Calculations on neutral interstitial H (H_i) in PdGaO2 (P63/mmc) (vs. pure elements, 32 atoms/cell) with LAK (remark: doubtful: it includes the strain energy of another functional's geometry) yield an E_form of 0.18 eV.

Calculations on the (11-20) surface of MgBeSe2 (P3m1) (5.8 Å film) with r²SCAN yield a calculated bandgap of 3.28 eV.

With HSE12, we obtain for MgZnSi2O6 (C2/c) (remark: doubtful) a directionally averaged hole effective mass (harmonic mean) of 5.138 m₀.

Calculations on a Nb substitutional on Zr (Nb_Zr) in Zr2N2Te (P-3m1) (site fraction 1/12) with PET-OMAD-S (machine-learned potential) yield a ΔE_sub of 1.92 eV.